First-principles data

Calculations on LiZnBeAlO₄ (space group #82) with r²SCAN+rVV10 yield a shear modulus of 75 GPa and a tensile modulus of 192 GPa.
Calculations on Mg₂Be₉Si₂ (space group #140) with r2SCAN yield a shear modulus of 48 GPa and a tensile modulus of 124 GPa.
Calculations on TaMo₂N₃ (space group #31) (NM calculation) with r2SCAN yield a shear modulus of 243 GPa and a tensile modulus of 591 GPa.
Calculations on KFeO₂ (potassium monoferrite) (space group #9) with r²SCAN+U yield a shear modulus of 24 GPa and a tensile modulus of 64 GPa.
With r²SCAN+rVV10, we obtain for chalcopyrite CdSnAs2 (space group I-42d) a shear modulus of 25 GPa and a tensile modulus of 66 GPa. Experimentally, it has a Young's modulus of 75.3 GPa.
Calculations on Cd₄O₃Te (space group #215) with r2SCAN yield a shear modulus of 11 GPa and a tensile modulus of 32 GPa.
Calculations on CuBS2 (space group Pmc21) with r2SCAN yield a shear modulus of 67 GPa.
Calculations on Mn₃Pd₅ (space group #65) with r2SCAN yield a shear modulus of 63 GPa and a tensile modulus of 166 GPa.
With r2SCAN, we obtain for AgMg₂F₆ (space group #12) a shear modulus of 28 GPa and a tensile modulus of 75 GPa.
Calculations on VRh2Pt (space group P4/mmm) with r2SCAN yield a shear modulus of 153 GPa and a tensile modulus of 385 GPa.
Calculations on CrRhSbO₆ (space group #102) with r²SCAN+U yield a shear modulus of 110 GPa and a tensile modulus of 284 GPa.
With r²SCAN+rVV10, we obtain for ZrSn₂O₄ (space group #139) a shear modulus of 54 GPa and a tensile modulus of 130 GPa.
Calculations on TiMnRu2 (space group Fm-3m) with r2SCAN yield a shear modulus of 105 GPa and a tensile modulus of 271 GPa.
With r2SCAN, we obtain for Mo5Mn6Si8 (space group Pnma) a shear modulus of 112 GPa and a tensile modulus of 276 GPa.
Calculations on YZr₃C₂O₂ (space group #166) with r2SCAN yield a shear modulus of 123 GPa and a tensile modulus of 304 GPa.
Calculations on Tm₃ScS₆ (space group #22) with r2SCAN yield a shear modulus of 38 GPa and a tensile modulus of 93 GPa.